Computed values

Cd2 Hg1 S4 Zn1 (R3m, rhombohedral) (uniaxial ε_[1-100] = +3%, ε<sub>⊥</sub> = 0) was studied in DFT (PBEsol), where its strain energy equals 5.925 meV/atom and its tension-positive uniaxial stress equals 2.670 GPa.

Within PET-OMat-S (machine-learned potential), titanite-type CaGe2O5 (C2/c) (-1% uniaxial strain along [010]) is found to have a strain energy of 0.851 meV/atom and a tension-positive uniaxial stress of -2.307 GPa.